DFT results

IrAgCoCu (P3m1, #156), on the lattice of IrRhCoCu by DFT-r2SCAN -> density of states N(E) averaged over approximately EF ± 0.2 eV 0.573 states/eV per atom, Fermi velocity averaged over the Fermi surface 4.903 10⁵ m/s, near-EF spin polarization -43.19 %, largest local magnetic moment (spin contribution) 2.031 μ_B
Lu2AsSb (R-3m, #166), on the lattice of Y2AsSb by DFT-PBEsol -> density of states N(E) averaged over approximately EF ± 0.2 eV 0.153 states/eV per atom, Fermi velocity averaged over the Fermi surface 7.058 10⁵ m/s
orthorhombic iridium monosilicide, +4.5% uniaxial strain along [010] by DFT-PBEsol -> density of states N(E) averaged over approximately EF ± 0.2 eV 0.509 states/eV per atom, strain energy Es 7.086 meV atom⁻¹, uniaxial stress (tension positive) 2.647 GPa
PdTa2Ge2 (C2/m, #12) by DFT-PBEsol -> density of states N(E) averaged over approximately EF ± 0.2 eV 0.243 states/eV per atom
Ba2TcO4 (I4/mmm, #139), on the lattice of Sr2TcO4 by DFT-r2SCAN -> density of states N(E) averaged over approximately EF ± 0.2 eV 0.319 states/eV per atom
SiTe2 (silicon ditelluride) (I4/mcm, #140) by SCAN -> density of states N(E) averaged over approximately EF ± 0.2 eV 0.310 states/eV per atom
RuPt2CoGe2 (P-6m2, #187) by MS1 -> density of states N(E) averaged over approximately EF ± 0.2 eV 0.780 states/eV per atom
chromium gallium carbide MAX phase by DFT (LDA) -> density of states N(E) averaged over approximately EF ± 0.2 eV 0.851 states/eV per atom
LaGaAsBi (C2221, #20), on the lattice of LaGaSbBi by DFT-PBEsol (remark: doubtful) -> density of states N(E) averaged over approximately EF ± 0.2 eV 0.081 states/eV per atom
Au4CuIn (F-43m, #216) by DFT-PBEsol -> density of states N(E) averaged over approximately EF ± 0.2 eV 0.385 states/eV per atom
Au4Sn (I4/m, #87) by DFT-PBEsol -> density of states N(E) averaged over approximately EF ± 0.2 eV 0.288 states/eV per atom
Pd5CdSb (P4/mmm, #123), on the lattice of Pd5InSb by DFT (LDA) -> density of states N(E) averaged over approximately EF ± 0.2 eV 0.368 states/eV per atom
Mn2N (P-31m), spins up-up-down by WC -> density of states N(E) averaged over approximately EF ± 0.2 eV 0.775 states/eV per atom, near-EF spin polarization 15.13 %, largest local magnetic moment (spin contribution) 2.197 μ_B; vs lab value: Mn2N (orthorhombic, Pbcn): ordered moment = 1.6 μB (for Mn, 120 K)
FeCoPd6 (P4/mmm, #123), -2.25% biaxial strain in the (001) plane by DFT-PBEsol -> density of states N(E) averaged over approximately EF ± 0.2 eV 1.291 states/eV per atom, near-EF spin polarization -63.24 %, largest local magnetic moment (spin contribution) 3.178 μ_B, magnetocrystalline anisotropy energy E_MCA (positive favors an easy axis) 0.011 meV atom⁻¹, magnetocrystalline anisotropy energy density (positive for an easy axis) 0.126 MJ/m³, local orbital moment on the most magnetic species 0.074 μ_B
Al5N3PAs (R3m, #160) by DFT-PBEsol -> density of states N(E) averaged over approximately EF ± 0.2 eV 0.171 states/eV per atom
ScCuPb (P63mc) by OFR2 -> density of states N(E) averaged over approximately EF ± 0.2 eV 0.196 states/eV per atom
Zr3AlN (Cmcm, #63), +2% uniaxial strain along [010] by DFT (LDA) -> density of states N(E) averaged over approximately EF ± 0.2 eV 0.660 states/eV per atom, strain energy Es 3.400 meV atom⁻¹, uniaxial stress (tension positive) 3.021 GPa
MAX-phase niobium gallium carbide, +1% uniaxial strain along [0001] by DFT (LDA) -> density of states N(E) averaged over approximately EF ± 0.2 eV 0.437 states/eV per atom
EuMg2Ge2 (I4/mmm, #139) by DFT-PBEsol -> density of states N(E) averaged over approximately EF ± 0.2 eV 0.794 states/eV per atom, near-EF spin polarization 51.34 %, largest local magnetic moment (spin contribution) 6.562 μ_B
TaW2S4Se2 (P3m1), +2.25% biaxial strain in the (0001) plane, other dimensions held by DFT (LDA) -> density of states N(E) averaged over approximately EF ± 0.2 eV 0.286 states/eV per atom
ZnPtSn (F-43m, #216) by DFT-PBEsol -> density of states N(E) averaged over approximately EF ± 0.2 eV 0.377 states/eV per atom, Fermi velocity averaged over the Fermi surface 10.95 10⁵ m/s, modulus of rigidity (Hill average) 23.83 GPa, Hill Young's modulus EH 67.09 GPa, elastic stiffness coefficient c11 145.2 GPa, elastic stiffness coefficient c12 109.4 GPa
FeNiCu2 (P4mm, #99) by optPBE-vdW -> density of states N(E) averaged over approximately EF ± 0.2 eV 0.714 states/eV per atom, Fermi velocity averaged over the Fermi surface 3.666 10⁵ m/s, near-EF spin polarization -47.79 %, largest local magnetic moment (spin contribution) 2.575 μ_B, magnetocrystalline anisotropy energy E_MCA (positive favors an easy axis) 0.022 meV atom⁻¹, magnetocrystalline anisotropy energy density (positive for an easy axis) 0.296 MJ/m³
B1 yttrium monoselenide, -1.6% uniaxial strain along [001] by DFT-HSE06 -> density of states N(E) averaged over approximately EF ± 0.2 eV 0.437 states/eV per atom, Fermi velocity averaged over the Fermi surface 9.502 10⁵ m/s, strain energy Es 3.840 meV atom⁻¹, uniaxial stress (tension positive) -3.488 GPa
1T-TaTe2 (P-3m1) by BEEF-vdW -> density of states N(E) averaged over approximately EF ± 0.2 eV 0.647 states/eV per atom, Fermi velocity averaged over the Fermi surface 4.669 10⁵ m/s, modulus of rigidity (Hill average) 17.33 GPa, Hill Young's modulus EH 42.46 GPa, elastic stiffness coefficient c11 88.82 GPa, elastic stiffness coefficient c12 16.00 GPa